Calculated properties

compound	system	functional	Wiberg bond order from Hf to the ligand's phosphoryl O	lowest Wiberg bond order from Hf to hydroxide	highest Wiberg bond order from Hf to hydroxide	lowest Wiberg bond order from Hf to water	highest Wiberg bond order from Hf to water
aqueous [Hf(HPO4)(OH)3(H2O)2]⁻	distorted octahedral, singlet, ligand bound by 1 phosphoryl O, protonated at phosphoryl O; ligand, in any protonation state: phosphate	ωB97M-V/SMD//B3LYP-D4 with no outer waters	0.57	0.80	0.83	0.31	0.32